formula & functional & remark & result \\
\hline
amorphous As21Se79 & r2SCAN+rVV10 & a learned potential made the glass & site-averaged As Born charge 1.64 e; site-averaged Se Born charge -0.43 e \\
melt-quenched amorphous Ga0.53Zn0.33W0.14O1.545 & r2SCAN+rVV10 & a learned potential made the glass & site-averaged Ga Born charge 2.98 e; site-averaged O Born charge -1.96 e; site-averaged W Born charge 5.15 e; site-averaged Zn Born charge 2.22 e \\
melt-quenched amorphous Zr0.57Si0.26Hf0.17O2 & r2SCAN+rVV10 & a learned potential made the glass & site-averaged Hf Born charge 4.87 e; site-averaged O Born charge -2.33 e; site-averaged Si Born charge 3.59 e; site-averaged Zr Born charge 5.10 e \\
melt-quenched amorphous Ta0.54Zr0.46O2.27 & r2SCAN+rVV10 & a learned potential made the glass & site-averaged O Born charge -2.54 e; site-averaged Ta Born charge 6.08 e; site-averaged Zr Born charge 5.42 e \\